{"compound": "C5H5BO4", "space_group": "P21/c", "system": "-1.2% biaxial strain in the (001) plane", "method": "r²SCAN+D3(BJ)", "longest B bond length in the first coordination shell [Å]": 1.363}
{"compound": "PbCa3O4", "space_group": "Pm-3m", "method": "LDA", "harmonic mean of the directional hole effective masses [m0]": 0.118}
{"compound": "dialuminum trisulfide", "space_group": "I41md", "method": "BLYP", "harmonic mean of the directional hole effective masses [m0]": 0.874}
{"compound": "Pd3NiCu2", "space_group": "P4/mmm", "method": "r2SCAN", "single-crystal elastic constant C13 [GPa]": 172.4, "single-crystal elastic constant C33 [GPa]": 191.1, "single-crystal elastic constant C44 [GPa]": 113.0, "maximum site-projected spin moment [μ_B]": 1.057, "polycrystalline Poisson's ratio ν (Hill average)": 0.374}
{"compound": "BaSrTiSe4", "space_group": "P21/m", "method": "LDA", "computed E_g^dir [eV]": 1.656}
{"compound": "MoFeGaC", "space_group": "P-3m1", "method": "PET-OMat-S (machine-learned potential)", "polycrystalline shear modulus in the Voigt-Reuss-Hill approximation [GPa]": 77.29, "VRH-averaged elastic modulus E [GPa]": 200.9, "single-crystal elastic constant C11 [GPa]": 255.7, "single-crystal elastic constant C12 [GPa]": 94.58, "single-crystal elastic constant C13 [GPa]": 141.3, "single-crystal elastic constant C33 [GPa]": 246.3}
{"compound": "Ni3In2", "space_group": "Fddd", "method": "SevenNet-l3i5 (machine-learned potential)", "wavenumber of the lowest-lying optical phonon at the Brillouin zone centre (negative if imaginary) [cm^-1]": -55.19}
{"compound": "WPt6Ti5", "space_group": "Cmmm", "method": "r2SCAN", "density of states N(E) averaged over approximately E_F ± 0.4 eV [states/eV per atom]": 0.770}
{"compound": "MnSnNi6", "space_group": "P4/mmm", "method": "PBEsol", "heat of formation [eV per atom]": -0.15}
{"compound": "HfWO5", "space_group": "Pm", "system": "+1% equibiaxial strain in (001)", "method": "PBEsol", "computed E_g^dir [eV]": 1.564}
{"compound": "IrCoRhAl4", "space_group": "Amm2", "system": "-1% equibiaxial strain in (001)", "method": "HSE06", "density of states N(E) averaged over approximately E_F ± 0.2 eV [states/eV per atom]": 0.266, "E(ε) − E(0) [meV per atom]": 3.258, "half-trace of the in-plane stress tensor (compression negative) [GPa]": -3.897}
{"compound": "WSSe", "space_group": "Pm", "system": "+2.25% uniaxial strain along [001]", "method": "rev-vdW-DF2", "V/N [Å^3/atom]": 19.7}